PBEsol on HSE06 geometries predicts that Be on In's site in bixbyite In2O3 (Ia-3) (charge +1, spin 1, on the In site with 6 O at a mean 2.19 Å, about C1 symmetry) (remark: a lower, rearranged state exists) has a total spin population on the Be atoms of 0.00 electrons, a total spin population on the In atoms of -0.04 electrons and a total spin population on the O atoms of 2.04 electrons.